First-principles data

1. Cu(111) (clean) vs. a-SiO2 (4.1 OH nm⁻²), initial uptake of MoCl5 after the inhibitor 3-hexyne (100 Pa; a layer with a one-molecule gap in each cell wherever it stays), precursor pressure of 10 Pa: transition-state theory on r2SCAN+rVV10 (no better than guessing on published processes) (remark: this method missed its lab check on sticking probabilities; first steps on ideal surfaces, not a film's selectivity; one patch of a glass that a learned potential made; the slab has a lower form; this approach missed its lab check on selectivity; uptake on Cu(111) may be too high; uptake on SiO2 may be too low) log10 of the uptake rate on Cu(111) over that on SiO2 (250 °C) 1.0, log10 of the uptake rate on Cu(111) over that on SiO2 (400 °C) 1.8, log10 of the uptake rate on Cu(111) over that on SiO2 (550 °C) 2.2